At the r²SCAN level, FeAlSi (I4mm) shows a density of states within about 0.4 eV of the Fermi level of 0.150 states/eV per atom, a spin polarisation near the Fermi level of 97.50 % and a largest spin moment on one atom of 1.248 μB. At the r2SCAN+SOC level, the (11-20) facet of HfCuZn (P-6m2) (8.6-Å-thick slab) shows a surface energy of 2.0 J/m2. At the HSE level, the (001) surface of V3SiC (Pnma) (11.1 Å film) shows a density of states within about 0.2 eV of the Fermi level of 0.375 states/eV per atom. At the r²SCAN level, the (1 0 0) facet of KLiCrO4 (I-4) (13.8-Å-thick slab) shows an ionization energy of 6.9 eV. According to BEEF-vdW, the (1 0 1) facet of YScSn (P4/nmm) (7.7-Å-thick slab) has a density of states within about 0.2 eV of the Fermi level of 1.636 states/eV per atom. At the r²SCAN level, a sheet of ZrS2I2 shows an ionization energy of 6.4 eV. At the GGA-PBEsol level, substitutional nickel on the platinum site (Ni_Pt) (site 1 of 5) in Pt12InSn3 (P4/mmm) (sublattice concentration 1/24) shows a density of states within about 0.4 eV of the Fermi level of 0.446 states/eV per atom. At the HSE level, the (1 1 0) facet of Ti5Zn4Al (P4/mmm) (7.9-Å-thick slab) (remark: doubtful: it includes the strain energy of another functional's geometry) shows a surface energy of 1.8 J/m2. At the r²SCAN level, Y2Zr2N3 (C2/m) shows a bulk modulus of 158 GPa. At the mBEEF level, the (1 1 0) facet of Pt2Ni3Al5 (P2/m) (10.9-Å-thick slab) shows a work function of 4.7 eV. According to r²SCAN, a neutral vacant potassium site (Va_K) in potassium hexafluoropalladate(IV) (P-3m1) (27-atom supercell, elemental reference states) has a defect formation energy of 6.9 eV. According to r²SCAN, LaHfAs2 (R-3m) has an energy of formation of -1.5 eV/atom. According to HSE, K2TiO3 (Cmcm) has a calculated widest gap near the Fermi level of 5.278 eV and a calculated gap between filled and empty levels of 5.278 eV. At the r2SCAN+rVV10 level, the (11-20) facet of Zr2O (P-3m1) (8.2-Å-thick slab) shows a work function of 3.1 eV. According to r²SCAN, the (1 1 0) facet of SrSbO2Cl (P2_1/m) (10.5-Å-thick slab) has a calculated smallest direct gap of 3.626 eV. According to r²SCAN, substitutional silver on the palladium site (Ag_Pd) (next to 2 As) in Pd10CdGaAs2 (Pmmm) (Ag doping level: 10%) (remark: doubtful: the average over energy may be far from the value at the Fermi level itself, and can even change the other way) has a density of states within about 0.4 eV of the Fermi level of 0.217 states/eV per atom.